DFT results

DFT (PBEsol) run on KFeFCl2 (P4/mmm), S substituting for F, 1 in 6 finished: substitution energy = 3.01 eV
vdW-DF-C09 run on YMn2Si2 (I4/mmm), (100) surface, 3.8 Å film (remark: doubtful) finished: spin polarisation near the Fermi level = -26.46 %
DFT (PBEsol) run on (11-20) Al5Ni2Co2Ru surface (Cm), 4.1 Å film finished: computed band gap = 0.00 eV
optB88-vdW run on TaHfK2O6 (Fm-3m), Sr_K center, 1 in 8 finished: density of states within about 0.4 eV of the Fermi level = 0.408 states/eV per atom
HSE06 hybrid DFT run on SnSTe (C2), neutral V_S center, 36-atom cell finished: computed widest gap near the Fermi level = 1.708 eV, computed gap between filled and empty levels = 1.708 eV
r²SCAN+rVV10+SOC run on stibnite (Sb2S3), Ca_Sb center (3-fold site), 1 in 16 (remark: doubtful: it includes the strain energy of another functional's geometry) finished: substitution energy = -3.28 eV
PET-OMat-S (machine-learned potential) run on Pd3AgTe (P21/m) finished: formation energy = -0.20 eV/atom
DFT (PBEsol) run on (100) IrRb4O4 surface (I4/m), 16.3 Å film (remark: not the ground state) finished: net magnetic moment = 0.33 μB/atom